compound  symmetry  case  method  remark  result
CsRbO6Cl2  R3m  Se substituting for Cl (site 2 of 2), 1 in 6  LDA  -  total magnetization of the cell 1 μB; maximum spin magnetic moment on a single atom 0.193 μB
As1 Bi1 Ca1 Mn1  No. 119  Fe$_\text{Mn}$, 1 in every 10, with +3% equibiaxial strain parallel to (001) in the ordered crystal's frame  PBE  -  total magnetization of the cell 0.940 μB; maximum spin magnetic moment on a single atom 3.579 μB
InAlPAs  R3m  neutral As interstitial, 28-atom cell  rSCAN  -  total magnetization of the cell 1 μB; maximum spin magnetic moment on a single atom 0.172 μB
ordered Mg$_{0.875}$Zn$_{0.125}$S  No. 65  V$_\text{Mg}$ (q = 0) (site 2 of 4), 32 atoms/cell  r2SCAN+rVV10  doubtful: the moment doesn't fit the electron count, so bands are partly filled on this k-mesh  total magnetization of the cell 1.574 μB; maximum spin magnetic moment on a single atom 0.146 μB
In3 P2 Sb1  No. 156  Sn$_\text{Sb}$, 1 out of 4  LDA  doubtful: the moment doesn't fit the electron count, so bands are partly filled on this k-mesh  total magnetization of the cell 0.665 μB; maximum spin magnetic moment on a single atom 0.208 μB
BN  P-6m2  neutral F interstitial, 36-atom cell  optB88-vdW  -  total magnetization of the cell 0.955 μB; maximum spin magnetic moment on a single atom 0.083 μB
scandium yttrium aluminum nitride ScYAlN$_{3}$  No. 156  Cd$_\text{Y}$, 1 out of 4  PBE  doubtful: a missing or small moment may come from starting with too little spin, or none  total magnetization of the cell 0.000 μB; maximum spin magnetic moment on a single atom 0.000 μB
ordered Ge$_{0.5}$Si$_{2.5}$N$_{4}$  No. 6  In$_\text{Si}$ (site 4 of 5), 1 out of 10  LDA  doubtful: the moment doesn't fit the electron count, so bands are partly filled on this k-mesh  total magnetization of the cell 0.665 μB; maximum spin magnetic moment on a single atom 0.208 μB
perovskite KMgF$_{3}$  No. 221  Cu$_\text{Mg}$, 1 out of 8  PBEsol  -  total magnetization of the cell 1 μB; maximum spin magnetic moment on a single atom 0.754 μB
hafnium cobalt silicide HfCoSi  No. 216  W$_\text{Hf}$, 1 out of 8  PBEsol  -  total magnetization of the cell 0.040 μB; maximum spin magnetic moment on a single atom 0.003 μB
Cd3 S1 Se1 Te1  No. 1  Sb$_\text{Te}$ (site 1 of 2), 1 out of 4  PBE  doubtful: the moment doesn't fit the electron count, so bands are partly filled on this k-mesh  total magnetization of the cell 0.667 μB; maximum spin magnetic moment on a single atom 0.148 μB
InGaN2  P3m1  Zn substituting for Ga, 1 in 9  r2SCAN  doubtful  total magnetization of the cell 0.362 μB; maximum spin magnetic moment on a single atom 0.022 μB
Rb2 Se4 Te1  No. 12  Nb$_\text{Te}$, x_Nb = 16.7%  r2SCAN  -  total magnetization of the cell 1.001 μB; maximum spin magnetic moment on a single atom 0.753 μB
lithium gold iodide LiAuI$_{4}$  No. 14  V$_\text{I}$ (q = 0) (2-fold site), 24 atoms/cell  PBE+D4  -  total magnetization of the cell 1 μB; maximum spin magnetic moment on a single atom 0.344 μB
ordered Mg$_{0.2}$Zn$_{0.8}$O  No. 8  V$_\text{Zn}$ (q = 0) (site 1 of 4), 30 atoms/cell  PBEsol  -  total magnetization of the cell 1.959 μB; maximum spin magnetic moment on a single atom 0.228 μB
magnesium vanadium bromide Mg$_{2}$VBr$_{6}$  No. 162  Se$_\text{Br}$, x_Se = 5.56%  r2SCAN  -  total magnetization of the cell 8 μB; maximum spin magnetic moment on a single atom 2.666 μB
Ga5PAs2Sb2  Cm  neutral As-on-Ga antisite (site 3 of 5), 30-atom cell  PBEsol  doubtful  total magnetization of the cell 0.445 μB; maximum spin magnetic moment on a single atom 0.075 μB
Ge1 Si2  No. 156  In$_\text{Ge}$ (site 2 of 2), 1 out of 8  PBE  doubtful  total magnetization of the cell 0.209 μB; maximum spin magnetic moment on a single atom 0.016 μB
ordered Ga$_{0.25}$Al$_{0.75}$N  No. 156  Fe$_\text{Ga}$, 1 out of 4  PBEsol  -  total magnetization of the cell 5.002 μB; maximum spin magnetic moment on a single atom 3.726 μB
Ge1 N2 O1 Si1  No. 4  Ga$_\text{Si}$, 1 out of 6  r2SCAN  -  total magnetization of the cell 1 μB; maximum spin magnetic moment on a single atom 0.167 μB
Al2GeSiO7  Cm  F substituting for O (site 5 of 5), 14.3% F  PBEsol  -  total magnetization of the cell 1 μB
Y2TaNbO8  C2  neutral Y vacancy (site 2 of 2), 24-atom cell  PBEsol  doubtful: the moment doesn't fit the electron count, so bands are partly filled on this k-mesh  total magnetization of the cell 1.55 μB; maximum spin magnetic moment on a single atom 0.197 μB
K₂PtCl₄  P4/mmm, tetragonal  Sb substituting for Pt (Sb_Pt), 25% Sb  PBEsol  doubtful  total magnetization of the cell 1 μB; maximum spin magnetic moment on a single atom 0.524 μB
La2 O7 Si2  No. 11  Cl$_\text{O}$ (site 4 of 5), 1 out of 28  r2SCAN  -  total magnetization of the cell 1 μB; maximum spin magnetic moment on a single atom 0.116 μB